First-principles data

Calculations on a neutral native nitrogen interstitial (Nᵢ) in WC-type niobium nitride (P6̄m2, hexagonal) (simulation box of 36 atoms) with GGA-PBE yield a density of electronic states g(E) within roughly 0.4 eV on either side of the Fermi level of 0.160 states/eV per atom.
With rev-vdW-DF2, we obtain for a slab model of the (010) surface of YScInN₃ (about 7 Å thick, orientation given in the ordered crystal's axes, with lutetium in place of the outermost yttrium) a computed smallest valence-to-conduction band gap at the same k-point of 1.229 eV.
With PET-OMAD-S (machine-learned potential), we obtain for the Ta₂Nb₂BC(101̄0) surface (P3̄m1, trigonal) (film 8.1 angstroms in thickness) a surface formation energy of 3.13 J/m2.
Calculations on the (11-20) surface of Ti3AlN4 (P3m1) (6.4 Å film) with r²SCAN yield a surface formation energy of 1.69 J/m2.
Calculations on a sheet of SnSb2Te4 (R-3m) (1 layer) with HSE06 yield an electron affinity χ of 4.20 eV.
Calculations on Hf₂NiPtGe₂ (P4̄m2, tetragonal) with r²SCAN yield a directionally averaged hole effective mass (harmonic mean) of 0.428 mₑ.
Calculations on a free-standing 2D crystal of SnGeS₂Se₂ (Pm, monoclinic) (1L) with LDA (remark: doubtful: it includes the strain energy of another functional's geometry) yield a heat of formation of -0.26 eV atom⁻¹.
With BLYP, we obtain for InAlN₂ (I4̄2d, tetragonal) a computed smallest valence-to-conduction band gap at the same k-point of 1.684 eV. Experiment gives Al0.5In0.5N (alloy, wurtzite, P63mc) an optical gap of 2.56 eV (film, sputtered on sapphire, degenerate n-type 10^20-10^21 cm-3, Burstein-Moss shifted).
Calculations on a neutral iron-site vacancy (V_Fe) in rokühnite (H₄FeO₂Cl₂) (simulation box of 36 atoms) with HSE03 yield a computed width of the largest electronic gap close to EF of 1.101 eV, a computed gap between the highest occupied and lowest unoccupied levels of 0.185 eV, a cell spin magnetic moment of 14 Bohr magnetons and a maximum spin magnetic moment on a single atom of 4.130 Bohr magnetons.
With SevenNet-l3i5 (machine-learned potential), we obtain for oxygen on the nitrogen site (O_N) (site 3 of 4) in GeSi₂N₄ (P2₁/m, monoclinic) (1 of 16 replaced) a substitutional energy of -1.18 eV.
With HSE06@PBE, we obtain for Hg₂CdTe₃ (C2, monoclinic) a computed band gap of 1.10 eV.
Calculations on the (110) surface of rock-salt TaC (Fm-3m) (11.1 Å film) with GGA-PBEsol yield a density of electronic states g(E) within roughly 0.2 eV on either side of the Fermi level of 0.373 states/eV per atom.
With GGA-PBE, we obtain for the NiAgCu₂(101̄0) surface (P3̄m1, trigonal) (film 9.2 angstroms in thickness) a vacuum work function of 4.72 eV.
With r²SCAN+rVV10, we obtain for a sheet of Bi3SbTe6 (Pm) (1 layer) a heat of formation of -0.17 eV atom⁻¹.
With SevenNet-l3i5 (machine-learned potential), we obtain for the PtPdGeSi(010) surface (Pmc2₁, orthorhombic) (film 18.5 angstroms in thickness) a surface formation energy of 1.51 J/m2.
With optB88-vdW, we obtain for a neutral Al vacancy in wurtzite AlN (P63mc) (36-atom cell) (remark: doubtful) a cell spin magnetic moment of 3 Bohr magnetons.